We ran transition-state theory on PBEsol on a single adatom of Ru at a step of type A (square microfacet) on Ru(0001), its edge row having Ag in every third site (remark: the same calculation in r2SCAN+rVV10 missed its lab check on barriers; the adatom is metastable, as it's lower once it enters or rearranges the surface; the added element's arrangement is assumed) and found that its per-path rate constant for adatom hopping on the terrace at 25 °C is 5.5e-05 s⁻¹, its per-path rate constant for adatom hopping on the terrace at 100 °C is 0.13 s⁻¹, its per-path rate constant for adatom hopping on the terrace at 250 °C is 900 s⁻¹ and its per-path rate constant for adatom hopping on the terrace at 400 °C is 120000 s⁻¹.
We ran DFT (PBEsol) on BaCuSb (space group P63/mmc) (r2SCAN-optimized geometry) (remark: without dispersion, so weakly bound layers or chains may lie too far apart; it has a gap, or nearly one, in some functional, so may be no metal) and found that its areal ballistic conductance for transport normal to the (0001) plane is 0.0328 ×10¹⁵ S/m², its areal ballistic conductance for transport normal to the (10-10) plane is 0.0569 ×10¹⁵ S/m², its areal ballistic conductance for transport normal to the (11-20) plane is 0.0572 ×10¹⁵ S/m² and its areal ballistic conductance for transport normal to the (10-11) plane is 0.0545 ×10¹⁵ S/m².
We ran harmonic transition-state theory on r2SCAN+rVV10//rev-vdW-DF2 on the reaction Mo(N(CH3)2)(NH3)* → Mo(HN(CH3)2)(NH2)* on Mo/N-terminated β-Mo2N(001) (remark: the same calculation in rev-vdW-DF2 missed its lab check on barriers) and found that its log10(k1/s⁻¹), forward step, T = 200 °C is -0.5, its log10(k1/s⁻¹), forward step, T = 300 °C is 2.1, its log10(k1/s⁻¹), forward step, T = 400 °C is 3.9 and its decadic logarithm of the backward rate coefficient in s⁻¹ at 300 °C is 1.6.
We ran r2SCAN ΔSCF on r2SCAN+rVV10 geometries on a surface Si atom (bonded to 3 O, and to C of the adsorbate; 3.5 Å below the adsorbate-free surface's top heavy atom) beside reacted AlEt3 (split into C4H10Al (on O) and C2H5 (on Si)) on amorphous SiO2 with 4.1 OH per nm² (coverage 0.69 per nm²) (remark: its lab check passed, but had no case like this; one small patch, and a learned potential made the glass; the surface is metastable, as it has a lower form; other products may be lower) and found that its Si 2p3/2 binding energy (referenced to the vacuum level of the adsorbate-free surface, calibrated to one measured line) is 107.99 eV, its ΔEB(Si 2p3/2) relative to the substrate line is -0.87 eV, its initial-state part of BE(Si 2p3/2) − BE(substrate Si 2p3/2) is -0.63 eV and its final-state contribution to the Si 2p3/2 core-level shift relative to the substrate peak is -0.24 eV.